First-principles data

DFT-HSE06 gives the Ca_Ba defect (site 2 of 2) in Ba3ZrFe2O9 (P-3m1) (1 in 9) (remark: doubtful: the cells may differ in a second way, such as a distortion that only some of them made, so their differences needn't come from the stated change) a substitution energy of -0.2 eV.
HSEsol gives a neutral Te vacancy (site 3 of 8) in Hg10SSeTe8 (P1) (40-atom cell) a computed HOMO-LUMO energy gap ΔE_HL of 0.061 eV.
DFT-r2SCAN gives α-SrUO4(11-20) surface (3.9 Å film) an ionization potential of 5.1 eV.
DFT-HSE06 gives the neutral V_Al defect in ScInAl (P-6m2) (36-atom cell) an average DOS within approximately ±0.4 eV of the Fermi level of 0.365 states/eV per atom.